O12V5 [#5] | r2SCAN+U | crystal density 3.79 g/cm3